Calculated properties

Formula  System  Functional  Remark  Result
wurtzite cadmium selenide  molybdenum substituting for cadmium (Mo_Cd)  DD-RSH-CAM  -  ZPL of the conduction-band-to-defect transition (initial charge state +2) 1.13 eV; structural relaxation energy after a defect of charge +2 captures an electron 0.50 eV; mean phonon energy ħω for electron capture at q = +2 22 meV; S (Huang–Rhys, lower bound) for e⁻ capture at q = +2 22.9; classical barrier height Eb for radiationless electron capture at defect charge +2 0.19 eV; luminescence band maximum for radiative capture of an electron by the defect with charge +2 0.63 eV
Cu at the (11-23)[1-100] symmetric tilt grain boundary of hcp Ru  one solute atom per 0.83 nm²  PBEsol  only its sign in r2SCAN was checked against measurements  solute-induced change in the work of separation per solute atom in the Rice-Wang model, solute staying where cleavage leaves it (negative = embrittling) -0.91 eV
SiCl3OC(CH3)(CHC(CH3)(O)) on the Si-terminated IrSi(011) surface (b < a < c)  -  r²SCAN+rVV10//rev-vdW-DF2  the same calculation in rev-vdW-DF2 missed its lab check; a lower, chelated state may have been missed  ΔE_ads (negative for stable adsorption) -2.53 eV; ΔEf (references: CH4(g), H2O(g), SiH4(g), HCl(g), H2(g)) 0.50 eV
gas-phase reaction [InH2Cl]2 → 2 InH2Cl  -  PBE0-D3(BJ)  not checked against measurements  Δ_dissH(298 K) 128.6 kJ mol⁻¹; ΔS_rxn at 298 K and 1 bar 164 J/(mol K)